SiS2 (#14)
functional: HSE06+D3(BJ)
lowest zone-center optical phonon frequency (negative if imaginary): 85.65 cm-1

Ag2HgSnTe4 (#121)
functional: PBEsol
lowest zone-center optical phonon frequency (negative if imaginary): 24.18 cm-1
κl,avg (300 K): 1.528 W m-1 K-1
in-plane (⊥ c) lattice thermal conductivity at room temperature: 1.537 W m-1 K-1
c-axis lattice thermal conductivity at room temperature: 1.510 W m-1 K-1
directionally averaged lattice thermal conductivity at room temperature without isotope scattering: 1.532 W m-1 K-1

In4P2AsSb (#156), -3% equibiaxial strain in (0001)
functional: vdW-DF2
lowest zone-center optical phonon frequency (negative if imaginary): 23.96 cm-1

GeS2 (#152), +1.5% equibiaxial strain in (0001)
functional: HISS
lowest zone-center optical phonon frequency (negative if imaginary): 48.53 cm-1